yttrium niobate [P2/c], (010) slab, 10.8 Å film
functional: DFT-PBEsol
average nearest-neighbor distance: 1.929 Å
z_max − z_min of the slab's atomic positions: 10.05 Å
shortest interatomic distance: 1.834 Å

CuMg5, (10-10) surface slab, about 9 Å thick ({11-20} on the underlying hexagonal axes), with In for the outermost Mg
functional: DFT-PBEsol
average nearest-neighbor distance: 2.849 Å
z_max − z_min of the atomic positions: 7.679 Å
separation between a replacement atom and the closest atom in the rest of the thin film: 2.890 Å

mu-Fe6Ta7, (10-11) slab, 4.2 Å film
functional: DFT-PBEsol
average nearest-neighbor distance: 2.464 Å
z_max − z_min of the slab's atomic positions: 3.542 Å
shortest interatomic distance: 2.364 Å

In2Cu2Sb [C2/m], (100) slab, 17.2 Å film
functional: DFT-PBEsol
average nearest-neighbor distance: 2.592 Å
z_max − z_min of the slab's atomic positions: 15.61 Å
shortest interatomic distance: 2.388 Å

In2ZnPd8, (110) surface slab, about 12 Å thick (on the ordered crystal's own axes), with Cd for the outermost In
functional: DFT-PBEsol
average nearest-neighbor distance: 2.658 Å
z_max − z_min of the atomic positions: 10.88 Å
separation between a replacement atom and the closest atom in the rest of the thin film: 2.728 Å

AuPdLaCa [F-43m], (110) slab, 12.7 Å film
functional: DFT-r2SCAN
average nearest-neighbor distance: 2.999 Å
z_max − z_min of the slab's atomic positions: 10.46 Å
shortest interatomic distance: 2.872 Å

Rh5Mg4Ge [P4/mmm], (110) slab, 8.6 Å film
functional: DFT-r2SCAN
average nearest-neighbor distance: 2.595 Å
z_max − z_min of the slab's atomic positions: 6.734 Å
shortest interatomic distance: 2.445 Å

TaIr, (101) film, about 11 Å thick ({210} on the underlying cubic axes), with Rh for the outermost Ir
functional: DFT-PBEsol
average nearest-neighbor distance: 2.690 Å
z_max − z_min of the atomic positions: 9.324 Å
separation between a replacement atom and the closest atom in the rest of the thin film: 2.644 Å

L21 SnNi2Nb, (110) slab, 8.7 Å film
functional: DFT-r2SCAN
average nearest-neighbor distance: 2.536 Å
z_max − z_min of the slab's atomic positions: 7.167 Å
shortest interatomic distance: 2.473 Å

NiNbTa [Fddd], (010) slab, 6.3 Å film
functional: DFT-r2SCAN
average nearest-neighbor distance: 2.543 Å
z_max − z_min of the slab's atomic positions: 4.940 Å
shortest interatomic distance: 2.481 Å

V3B3C [Cmcm], (001) slab, 5.9 Å film
functional: DFT-r2SCAN
average nearest-neighbor distance: 1.893 Å
z_max − z_min of the slab's atomic positions: 4.515 Å
shortest interatomic distance: 1.695 Å

AgZnGa [P3m1], (11-20) surface, 8.8 Å film
functional: DFT-r2SCAN
average nearest-neighbor distance: 2.618 Å
z_max − z_min of the slab's atomic positions: 7.341 Å
shortest interatomic distance: 2.545 Å

La2Mo2C3 [C2/m], (010) surface, 3.4 Å film
functional: DFT-r2SCAN
average nearest-neighbor distance: 2.064 Å
z_max − z_min of the slab's atomic positions: 2.889 Å
shortest interatomic distance: 1.893 Å

ordered Hg0.5Mg0.5Te [R3m], (11-20) slab, 6.9 Å film
functional: DFT-r2SCAN
average nearest-neighbor distance: 2.765 Å
z_max − z_min of the slab's atomic positions: 5.087 Å
shortest interatomic distance: 2.739 Å

Y3Te2S2 [C2/m], (001) surface, 14.4 Å film
functional: DFT-r2SCAN
average nearest-neighbor distance: 2.822 Å
z_max − z_min of the slab's atomic positions: 12.93 Å
shortest interatomic distance: 2.673 Å

Sn5In [Cmmm], (010) slab, 7.2 Å film
functional: DFT-r2SCAN
average nearest-neighbor distance: 3.124 Å
z_max − z_min of the slab's atomic positions: 4.440 Å
shortest interatomic distance: 3.112 Å

ZrHf2SiC4 [P3m1], (11-20) slab, 5.2 Å film
functional: DFT-HSE06
average nearest-neighbor distance: 2.003 Å
z_max − z_min of the slab's atomic positions: 3.626 Å
shortest interatomic distance: 1.787 Å

FePd4 [I4/m], (110) surface, 4.3 Å film
functional: DFT-PBEsol
average nearest-neighbor distance: 2.590 Å
z_max − z_min of the slab's atomic positions: 3.083 Å
shortest interatomic distance: 2.572 Å

Hg4CdSeTe4 [Imm2], (010) slab, 9.1 Å film
functional: DFT-r2SCAN
average nearest-neighbor distance: 2.733 Å
z_max − z_min of the slab's atomic positions: 7.710 Å
shortest interatomic distance: 2.600 Å

ScZr4Cu [P4/mmm], (101) surface, 12.3 Å film
functional: DFT-r2SCAN
average nearest-neighbor distance: 2.940 Å
z_max − z_min of the slab's atomic positions: 11.09 Å
shortest interatomic distance: 2.780 Å

MoTa2Zr2C5 [Imm2], (010) slab, 9.0 Å film
functional: DFT-r2SCAN
average nearest-neighbor distance: 2.162 Å
z_max − z_min of the slab's atomic positions: 6.886 Å
shortest interatomic distance: 1.979 Å

FeLiCl4 [I-4], (100) slab, 5.6 Å film
functional: DFT-r2SCAN
average nearest-neighbor distance: 2.211 Å
z_max − z_min of the slab's atomic positions: 6.710 Å
shortest interatomic distance: 2.131 Å

Ba2Au6AgZn [C2/m], (010) surface, 6.9 Å film
functional: DFT-PBEsol
average nearest-neighbor distance: 2.670 Å
z_max − z_min of the slab's atomic positions: 6.332 Å
shortest interatomic distance: 2.500 Å

AuNiBaP [P4/nmm], (100) slab, 3.9 Å film
functional: DFT-r2SCAN
average nearest-neighbor distance: 2.550 Å
z_max − z_min of the slab's atomic positions: 2.674 Å
shortest interatomic distance: 2.143 Å